First-principles data

MoO₈Sn₃ (space group #71) / LDA / electronic DOS in a window of about ±0.4 eV centered on the Fermi energy 0.296 states/eV per atom